First-principles data

Q: What does hybrid DFT (HSE06) give for a nearest-neighbor Sr_La–Mg_Al pair in rhombohedral perovskite LaAlO3 (remark: a level of Mg_Al–Sr_La may be missing)?
A: The metastable (−/0) CTL above the VBM is 0.62 eV, the metastable (−/0) CTL below the CBM is 4.84 eV, the metastable (2−/−) CTL above the VBM is 0.49 eV and the metastable (2−/−) CTL below the CBM is 4.97 eV.

Q: What does DFT (r2SCAN) give for a nearest-neighbor V_O–Zr_Ga pair in beta-Ga2O3 (remark: Zr_Ga–v_O(+3) is lower with its parts further apart; Zr_Ga–v_O(+2) is lower with its parts further apart)?
A: The metastable (2+/3+) CTL above the VBM is 2.12 eV.